Computed values

1. InGaZnO$_4$ in a low-density amorphous state at 4.75 g/cm³, O atom (neighbours Ga at 1.83 Å (which has 4 O), In at 2.14 Å (6 O), In at 2.14 Å (5 O)), melt-quench model no. 2, without defects, 1 eV smearing, energy calibration from the experimental ZnO peak position: LAK with a full core hole on r2SCAN geometries (remark: such values missed their lab check; a learned potential made the glass) O K-edge absorption onset at a cross section of 0.25 Mb 531.43 eV, O K-edge XAS centroid (528–548 eV) 538.55 eV, O K-edge XANES peak energy (peak 1 of 3) 533.3 eV, position of the 2nd of 3 oxygen K-edge absorption peaks 539.2 eV, hν at O K-edge XAS peak 3 of 3 542.8 eV